Calculated properties

Within SevenNet-0 (machine-learned potential), a (100)-oriented TiSi2-type titanium digermanide surface (8.7 Å thin film) is found to have a surface energy of 0.96 J/m2.

Measurements on the (110) surface of GaAs (F-43m) find a surface energy of 0.86 J/m² (zinc-blende, (110) face). Within Tersoff (force field), a (110)-oriented ZB gallium arsenide surface (8.0 Å thin film) is found to have a surface energy of 0.92 J/m2.

a (010)-oriented PtPdGeSi surface (space group Pmc2₁) (18.5 Å thin film) was studied in SevenNet-l3i5 (machine-learned potential), where its surface energy equals 1.51 J/m2.

a (100)-oriented Ti₂Mo₃ surface (space group C2/m) (12.7 Å thin film) was studied in EAM (force field), where its surface energy equals 1.69 J/m2.

Within LDA, a (112̄0)-oriented ordered MgS₀.₂₅Se₀.₇₅ surface (space group R3m) (8.2 Å thin film) is found to have a surface energy of 0.59 J/m2.

a (112̄0)-oriented SrAlSnH surface (space group P3m1) (4.5 Å thin film) was studied in r2SCAN, where its surface energy equals 0.78 J/m2.

Measurements on ZrO2 (tetragonal, P42/nmc) find a mean surface energy of 0.9 J/m² (powder, nanostructure, surface enthalpy, nanocrystalline, area from XRD crystallite size, oxide melt solution calorimetry). a (101)-oriented tetragonal zirconia surface (5.9 Å thin film) was studied in LDA (remark: doubtful: it includes the strain energy of another functional's geometry), where its surface energy equals 1.47 J/m2.

Within optB88-vdW, a (100)-oriented ordered W₀.₅Mo₀.₅Si₂ surface (space group C2/m) (3.9 Å thin film) (remark: doubtful: it includes the strain energy of another functional's geometry) is found to have a surface energy of 2.40 J/m2.

Within rev-vdW-DF2, a (100)-oriented ZrPtSi₂ surface (space group Pmn2₁) (4.1 Å thin film) (remark: doubtful: it includes the strain energy of another functional's geometry) is found to have a surface energy of 1.47 J/m2.

Within MACE-MPA-0 (machine-learned potential), a (110)-oriented ordered WGe₀.₅Si₁.₅ surface (space group P4mm) (6.9 Å thin film) is found to have a surface energy of 1.75 J/m2.

a (110)-oriented Mo₃MnAl₂ surface (space group P4mm) (8.7 Å thin film) was studied in PBE (remark: doubtful: it includes the strain energy of another functional's geometry), where its surface energy equals 2.12 J/m2.

Within SevenNet-l3i5 (machine-learned potential), a (010)-oriented HfZrTiN₃ surface (space group Imm2) (8.9 Å thin film) is found to have a surface energy of 1.36 J/m2.